Computed values

crystal; case; method; remark; lg of the substrate-to-substrate uptake rate ratio, W(110) divided by HfO2, T = 150 °C; lg of the substrate-to-substrate uptake rate ratio, W(110) divided by HfO2, T = 250 °C; lg of the substrate-to-substrate uptake rate ratio, W(110) divided by HfO2, T = 350 °C
pristine W(110) compared to a-HfO2 with a surface OH density of 6.7 per nm²; "initial uptake of tetrakis(dimethylamido)hafnium after the inhibitor 1,3-dimethylimidazol-2-ylidene (100 Pa; a layer with a one-molecule gap in each cell wherever it stays), p_precursor = 10 Pa"; transition-state theory on r2SCAN+rVV10 (no better than guessing on published processes); "this method missed its lab check on sticking probabilities; first steps on ideal surfaces, not a film's selectivity; one patch of a glass that a learned potential made; this approach missed its lab check on selectivity; uptake on W(110) is rough"; -5.4; -6.4; -7.0